According to r2SCAN meta-GGA, IrCo (R3̄m, No. 166) (remark: not the ground state) has a density of states within about 0.2 eV of the Fermi energy of 1.150 states/eV per atom, an average electron speed at the Fermi level of 3.987 10⁵ m/s, a spin polarisation in the vicinity of the Fermi level of -47.99 % and a maximum spin magnetic moment on a single atom of 2.096 μB.
According to DFT (PBE), FeTaS₄ (Cmmm, No. 65) has a lattice constant a of 7.854 Å, a lattice constant b of 8.152 Å, a c of 3.410 Å, a ρ_calc of 5.553 g/cm^3 and a mean nearest-neighbour (NN) spacing of 2.308 Å.